H-terminated Si(001)-(2×1) stepped surface whose SB step edges are rebonded, reaction Si3H8(g) + H* → Si2H5* + SiH4(g) (exchange with a surface group; the molecule's Si atom gives one of its own H atoms to the leaving group, and takes the surface's) at a surface Si atom that is rebonded to a step, 4.73 nm² supercell; HSE06-D3(BJ)//r2SCAN+rVV10 (remark: not checked against measurements); E_ads before reaction (negative = bound): -0.63 eV; reaction energy ΔE, separated reactants → separated products: -0.54 eV; E_rxn with the gaseous product still adsorbed, relative to the separated reactants: -0.89 eV; E_des (product): 0.34 eV
non-crystalline SiO2 with free OH at an areal density of 1.4 nm⁻², etch step (*O)2SiF2 + HCl(g) → (*O)SiClF2 + *OH (HCl breaking the Si-O back bond; once the site has reacted with 1 HF), reacting Si: initial d(Si-F) = 1.58, 1.58 Å, d(Si-O) = 1.59, 1.60 Å, 1.60 Å bond broken, 1.45 nm² supercell; rev-vdW-DF2//r2SCAN+rVV10 (remark: not checked against measurements; one patch of a glass that a learned potential made; one site of one small amorphous model; the surface is metastable, as it has a lower form); adsorption energy E_ads before reaction (negative = exothermic): -0.30 eV; product energy relative to the separated reactants: 0.20 eV; energy of reaction from isolated reactants to product at the most favorable site sampled: -0.09 eV
Si0.5Ge0.5(100)-(2×1), with one H on each dimer atom, etch step (*Ge)(*GeH)(*Si)SiH + HCl(g) → (*Ge)(*GeH)SiHCl + *SiH (HCl breaking the Si-Si back bond), at the Si that starts bonded to H at 1.49, Si at 2.36, Ge at 2.40 and Ge at 2.45 Å, whose 2.36 Å bond breaks, 1.22 nm² cell; HSE06-D3(BJ)//r2SCAN+rVV10 (remark: not checked against measurements; one random arrangement of the alloy); adsorption energy E_ads before reaction (negative = exothermic): -0.23 eV; product energy relative to the separated reactants: -0.30 eV